First-principles data

When Pt7Al (P4/mmm) is calculated with PBEsol, the ρ(300 K) for 8 nm × 8 nm wire is 31.4 μΩ-cm.

When TiSc$_{2}$Sb$_{3}$ (R$\bar{3}$m, rhombohedral) is calculated with PBEsol, the ρ(300 K) for 8 nm × 8 nm wire is 56.7 μΩ-cm.

We ran PBEsol on CeThSi4 (P6/mmm) and found that its ρ(300 K) for 8 nm × 8 nm wire is 24.8 μΩ-cm.

When PtLi$_{2}$H$_{2}$ (Immm, orthorhombic) is calculated with PBEsol, the ρ(300 K) for 8 nm × 8 nm wire is 11.6 μΩ-cm.

We ran PBEsol on SnZnK$_{7}$Rb (P3m1, trigonal) and found that its ρ(300 K) for 8 nm × 8 nm wire is 27.4 μΩ-cm.

When SrPtAl2Si (I4mm) is calculated with PBEsol, the ρ(300 K) for 8 nm × 8 nm wire is 28.6 μΩ-cm.

We ran PBEsol on Sr2Cu2I (P-6m2) and found that its ρ(300 K) for 8 nm × 8 nm wire is 23.7 μΩ-cm.

We ran PBEsol on PtPb (P63/mmc) and found that its ρ(300 K) for 8 nm × 8 nm wire is 23.5 μΩ-cm.